First-principles data

crystal  space group  theory  result
BaZnGa3  No. 107  r2SCAN  unscreened plasma frequency 5.52 eV; vF,rms 8.41 ×10⁵ m/s; ρλ 14.1 ×10⁻¹⁶ Ω m²; smallest intraband plasma frequency 4.33 eV; maximum plasma energy ħω_p 6.02 eV; best-axis ρλ 11.9 ×10⁻¹⁶ Ω m²
Y2AsSe  No. 141  r2SCAN  unscreened plasma frequency 4.62 eV; vF,rms 7.71 ×10⁵ m/s; ρλ 18.4 ×10⁻¹⁶ Ω m²; smallest intraband plasma frequency 4.10 eV; maximum plasma energy ħω_p 4.86 eV; best-axis ρλ 17.0 ×10⁻¹⁶ Ω m²
VCr3Mn2  No. 8  r2SCAN  unscreened plasma frequency 2.94 eV; vF,rms 2.40 ×10⁵ m/s; ρλ 14.9 ×10⁻¹⁶ Ω m²; smallest intraband plasma frequency 2.53 eV; maximum plasma energy ħω_p 3.39 eV; best-axis ρλ 12.3 ×10⁻¹⁶ Ω m²
CrTiS3  R-3  r2SCAN  unscreened plasma frequency 1.28 eV; vF,rms 2.28 ×10⁵ m/s; ρλ 73.4 ×10⁻¹⁶ Ω m²; smallest intraband plasma frequency 1.22 eV; maximum plasma energy ħω_p 1.39 eV; best-axis ρλ 63.4 ×10⁻¹⁶ Ω m²
Sr3CaCu  No. 221  r2SCAN  unscreened plasma frequency 3.41 eV; vF,rms 5.30 ×10⁵ m/s; ρλ 23.1 ×10⁻¹⁶ Ω m²; current spin polarisation P 0.0 %
V2W3Mo4  No. 164  r2SCAN  unscreened plasma frequency 6.56 eV; vF,rms 7.50 ×10⁵ m/s; ρλ 9.03 ×10⁻¹⁶ Ω m²; smallest intraband plasma frequency 6.35 eV; maximum plasma energy ħω_p 6.66 eV; best-axis ρλ 8.94 ×10⁻¹⁶ Ω m²
SrLaRh5As2  No. 123  r2SCAN  unscreened plasma frequency 3.78 eV; vF,rms 4.63 ×10⁵ m/s; ρλ 18.6 ×10⁻¹⁶ Ω m²; smallest intraband plasma frequency 3.28 eV; maximum plasma energy ħω_p 4.01 eV; best-axis ρλ 16.3 ×10⁻¹⁶ Ω m²
Ca4Pt2N  No. 139  r2SCAN  unscreened plasma frequency 2.84 eV; vF,rms 4.10 ×10⁵ m/s; ρλ 29.3 ×10⁻¹⁶ Ω m²; smallest intraband plasma frequency 1.93 eV; maximum plasma energy ħω_p 3.20 eV; best-axis ρλ 24.0 ×10⁻¹⁶ Ω m²